Computed values

1. LaBiFe₂O₆ [R32]: BEEF-vdW (remark: doubtful: the cell and its end members may not have kept one structure) energy of mixing from LaFeO3 and BiFeO3 in the R-3c structure -1.906 meV/atom